First-principles data

HfInNb [I4mm] by GGA-PBEsol -> formation energy per atom -0.05 eV per atom
GaSe<sub>2</sub>Y<sub>3</sub> [Immm] by HSE06 hybrid DFT -> formation energy per atom -1.63 eV per atom
Hf<sub>2</sub>Pt<sub>3</sub>Sc [P4/mmm] by AM05 -> formation energy per atom -1.02 eV per atom
Nb6CN5 [P-3m1] by GGA-PBEsol -> formation energy per atom -1.09 eV per atom
BiBr<sub>6</sub>K<sub>2</sub>Li [R3] by GGA-PBEsol -> formation energy per atom -1.44 eV per atom
CdCu<sub>2</sub>GeSe<sub>2</sub>Te<sub>2</sub> [C2] by PET-OMAD-S (machine-learned potential) -> formation energy per atom -0.21 eV per atom
GePt<sub>2</sub>SiTi<sub>2</sub> [R3m] by TM (remark: doubtful: it includes the strain energy of another functional's geometry) -> formation energy per atom -0.86 eV per atom
wolframite-type ScNbO4 [P2/c] by GGA-PBEsol -> formation energy per atom -3.16 eV per atom
As<sub>3</sub>Ga<sub>3</sub>InSb [Pm] by DFT-LDA (remark: doubtful: it includes the strain energy of another functional's geometry) -> formation energy per atom -0.19 eV per atom
O<sub>4</sub>WZr [Cmmm] by OFR2 -> formation energy per atom -2.53 eV per atom
KRhS2 [R-3m] by r2SCAN meta-GGA -> formation energy per atom -0.62 eV per atom
Au<sub>2</sub>Ba<sub>2</sub>Ge<sub>4</sub>SbSn [Amm2] by HSE06 hybrid DFT -> formation energy per atom -0.46 eV per atom
Mg4SnGeO8 [P3m1] by GGA-PBEsol -> formation energy per atom -2.23 eV per atom
AlBiCl<sub>6</sub> [P312] by rVV10 -> formation energy per atom -1.43 eV per atom
ZrNb3C4 [Pm-3m] by r2SCAN meta-GGA -> formation energy per atom -0.78 eV per atom
Cu3Al3Se4S2 [Cm] by GGA-PBEsol -> formation energy per atom -0.57 eV per atom
PtScZn<sub>2</sub> [Fm-3m] by GGA-PBEsol -> formation energy per atom -0.69 eV per atom
MgSnZn [P6<sub>3</sub>mc] by AM05 -> formation energy per atom -0.07 eV per atom
CdSe<sub>4</sub>TeZn<sub>4</sub> [R3m] by rVV10 (remark: doubtful: it includes the strain energy of another functional's geometry) -> formation energy per atom -0.56 eV per atom
Co<sub>3</sub>IrSb<sub>4</sub>Se<sub>3</sub>Te [R3] by PET-OMat-S (machine-learned potential) -> formation energy per atom -0.31 eV per atom
MoSi<sub>2</sub>Ta<sub>3</sub> [Fmm2] by r2SCAN+SOC -> formation energy per atom -0.54 eV per atom
Sc6Ir3Cu2Ag [Immm] by r2SCAN+SOC -> formation energy per atom -0.74 eV per atom
Sr<sub>3</sub>Bi<sub>2</sub> (tristrontium dibismuthide) [R-3] by HSE06 hybrid DFT (remark: doubtful: it includes the strain energy of another functional's geometry) -> formation energy per atom -1.05 eV per atom
KRbSe [F-43m] by SevenNet-0 (machine-learned potential) -> formation energy per atom -1.08 eV per atom
As<sub>2</sub>Ga<sub>7</sub>P<sub>2</sub>Sb<sub>3</sub> [R3m] by r2SCAN+D3(BJ)-ATM -> formation energy per atom -0.30 eV per atom
Al<sub>6</sub>Y<sub>2</sub>Zr [P6/mmm] by HSE06 hybrid DFT (remark: doubtful: it includes the strain energy of another functional's geometry) -> formation energy per atom -0.54 eV per atom
Ga<sub>2</sub>PdRhTi<sub>2</sub> [P-6m2] by TM -> formation energy per atom -0.74 eV per atom
As<sub>5</sub>BGa<sub>4</sub> [I-4m2] by PET-OMat-S+D3(BJ) (machine-learned potential) -> formation energy per atom -0.13 eV per atom
KLiO<sub>2</sub>Pd [C2/m] by GGA-PBEsol -> formation energy per atom -1.12 eV per atom
GeO<sub>4</sub>Ti [Cmmm] by DFT-LDA (remark: doubtful: it includes the strain energy of another functional's geometry) -> formation energy per atom -2.70 eV per atom
Sb<sub>4</sub>Si<sub>3</sub> [Fd-3m] by GGA-PBEsol -> formation energy per atom 0.35 eV per atom
W3Ta [Pm-3n] by rev-vdW-DF2 (remark: doubtful: it includes the strain energy of another functional's geometry) -> formation energy per atom 0.12 eV per atom